1. orthorhombic Sc2Se3 (Fddd): r²SCAN E_form -1.97 eV/atom
2. orthorhombic Hg2GeSe4 (Fddd): r2SCAN+rVV10 E_form -0.18 eV/atom
3. Y3Te2I (P-3m1): r2SCAN+rVV10 E_form -1.22 eV/atom
4. monoclinic Ca5Sm2Rh (C2/m): GGA-PBEsol E_form -0.16 eV/atom